DFT results

r2SCAN meta-GGA run on Ba₈Bi₃SbSe₂ (space group C2, No. 5) finished: E_f = -1.54 eV atom⁻¹
HSE06 hybrid DFT run on RbAlTaO3F3 (space group I212121) finished: calculated energy band gap = 6.10 eV
HSE06 hybrid DFT run on half-Heusler HfPdSn (space group F-43m) finished: calculated minimum vertical gap between the valence and conduction bands = 1.76 eV, calculated E_gap with SO coupling = 0.59 eV
HSE06 hybrid DFT run on CsLiTiAs₂ (space group I-4m2, No. 119) finished: calculated energy band gap = 1.22 eV
HSE06 hybrid DFT run on Ca₄HfN₄ (space group P-1, No. 2) finished: calculated energy band gap = 2.15 eV
r2SCAN meta-GGA run on ZrMn₂Fe₄Sn₆ (space group Cmmm, No. 65) finished: largest atomic magnetic moment = 3.43 Bohr magnetons, J_s = 0.00 T, abs(P(E_F)) = 0.00 %, energy advantage of parallel spin alignment over the best alternative arrangement = -7 meV per magnetic atom
r²SCAN+rVV10 run on Hf₂Ge₈TaMoF₃₂ (space group P-1, No. 2) finished: bulk elastic modulus = 23 GPa
r2SCAN meta-GGA run on Ni₉ZnGa₂ (space group P4/mmm, No. 123) finished: V/N = 11.1 Å^3/atom
r²SCAN+rVV10 run on ZB InAs finished: magnetic moment per atom = 0.00 Bohr magnetons per atom
r2SCAN meta-GGA run on La2WMoN6 (space group Pc) finished: magnetic moment per atom = 0.00 Bohr magnetons per atom
r²SCAN+rVV10 run on SiC₂H₄F₄ (space group P-1, No. 2), (110)-oriented surface finished: surface formation energy = 0.07 J/m^2
HSE06 hybrid DFT run on Na6BiTaO8 (space group P2) finished: magnetic moment per atom = 0.00 Bohr magnetons per atom